First-principles data

Hf₃Al₃C₅ (No. 194) / MS2 / N(E) within ~0.4 eV of E_F: 0.080 states/eV per atom
NbSe₂Br₂ (No. 12), +3.6% biaxial strain in (001), no Poisson relaxation / r²SCAN+D3(BJ)-ATM / calculated band gap: 0.9 eV